According to PBEsol on HSE06 geometries, the Os_Hf defect in monoclinic HfO2 [P21/c, no. 14] (charge 0, spin 1, about C1 symmetry, nucleus: Hf with 7 O at 2.04 to 2.29 Å, 3.35 Å from the atom with the most spin, mean of 2 alike) (remark: hardly checked against measurements for such a metal; the isotropic part lacks core polarization) has an isotropic hyperfine coupling constant of ¹⁷⁷Hf of 9.76 MHz and a dipolar ¹⁷⁷Hf hyperfine coupling constant T (A∥ = a_iso + 2T) of 0.55 MHz.

At the hybrid DFT (HSE06) level, the P_O defect in tetragonal GeO2 (using elemental reference phases for the atomic chemical potentials) (remark: not checked against measurements) shows a formation energy in the -1 charge state with the Fermi level at the valence band maximum of 11.19 eV.

According to hybrid DFT (HSE06), the As_Ga defect in zinc blende GaP [F-43m, no. 216] (charge -1, spin 1/2, about C3v symmetry, nucleus: P with 4 Ga at 2.36 to 2.37 Å, 3.68 Å from the atom with the most spin, mean of 3 alike) has a site spin magnetisation (Voronoi-cell integration) of 0.005 electrons, a site-projected net spin of s character (PAW sphere) of 0.001 electrons and an atomic p spin population ρ_p (PAW sphere) of 0.001 electrons.

According to DFT (r2SCAN), Ru [Fm-3m] (in biaxial tension in (100), equal strains in the plane, free along its normal) (remark: run without spin, though a magnetic state lies lower at the highest stress; past the first instability in r2SCAN) has a volumetric strain under a biaxial strain of 6% of 6.7 %, a volumetric strain under a biaxial strain of 8% of 8.9 %, a volumetric strain under a biaxial strain of 10% of 10.7 %, a volumetric strain under a biaxial strain of 11.3% of 11.5 %, a volumetric strain under a biaxial strain of 12% of 11.8 % and a volumetric strain under a biaxial strain of 12.5% of 11.8 %.

According to PBEsol on HSE06 geometries, a nearest-neighbor Mg_Hf–Si_Hf pair in HfZrO4 [Pc, no. 7] (polar orthorhombic phase, Hf and Zr in alternate (001) planes, charge -1, spin 1/2, about C1 symmetry, nucleus: Hf with 7 O at 2.04 to 2.20 Å, 2.04 Å from the atom with the most spin) (remark: this charge is never the stable one) has a site spin magnetisation (Voronoi-cell integration) of -0.012 electrons.

According to TASK, an O vacancy near the interface of HfO2 on GaN(0001) (0.8 Å into the amorphous HfO2 from interface 1, the Ga face, (0001), of GaN against HfO2, at a site bonded to 1 Ga + 2 Hf) (remark: one site in one model; includes a wider rearrangement of the stack; not converged with the cell's size; a lower structure may be missing; the same calculation in HSE06 missed its lab check) has a Hubbard U of the defect level, U_eff, with q = +1 as the middle charge state of 0.06 eV.

At the DFT (r2SCAN) level, the Ti_Si defect in cubic Mo3Si [Pm-3n, no. 223] (chemical potentials bounded by the elemental phases or spontaneous vacancy formation, competing compounds not considered) (remark: not checked against measurements) shows a solution energy of Ti under Mo-rich conditions, relative to bulk Ti of -0.07 eV and a solution energy of Ti under Si-rich conditions, relative to bulk Ti of 1.25 eV.

According to DFT (r2SCAN), a nearest-neighbor Hf_Al–O_i pair in α-Al2O3 (charge -1, C1 symmetry, local vibrational mode: the 2nd highest of 3, mostly of atoms other than the defect's O) has a squared amplitude of the normalized mass-weighted eigenvector on one O atom at a distance of 2.14 Å from the defect O of 0.28, a fraction of the mode's kinetic energy on a nearby O atom of 0.26, a squared amplitude of the normalized mass-weighted eigenvector on one O atom at a distance of 2.16 Å from the defect O of 0.23 and a fraction of the mode's kinetic energy localized on the defect's O atom of 0.03.

At the r²SCAN+rVV10 level, the etch reaction MgF2(s) + 2 H(Me2amd)(g) → Mg(Me2amd)2(g) + 2 HF(g) (Me2amd = N,N'-dimethylacetamidinate) of bulk MgF2 [P42/mnm] shows an overall reaction energy per atom removed of 4.53 eV.

At the rev-vdW-DF2 with HSE06 band edges level, interstitial As in stibnite Sb2S3 [Pnma] (with the pure elements as reservoirs) (remark: a lower state may be missing; not checked against measurements) shows a formation energy with the Fermi level at midgap of 1.25 eV and a most stable charge state with the Fermi level at midgap of 1 e.

According to r²SCAN+rVV10, the reaction In-O + NH3 → In-NH2 + H-O of one molecule with one In-O bond in InGaZnO4 with an amorphous structure (typical-bond average, N = 3) (remark: this method missed its lab check on reaction energies; a learned potential made the glass; the search is unsure in glasses with a metal; at some sites the attacked bond doesn't fully break) has a reaction energy relative to the gas-phase molecule and the pristine glass (negative = exothermic) of 1.48 eV.

According to binary-encounter-Bethe (BEB) theory on G0W0 levels//ωB97X-D3(BJ), gaseous MgCl(NH2) (name: amidochloromagnesium) (remark: not checked against measurements) has an electron ionization (EI) cross-section peak energy of 65 eV.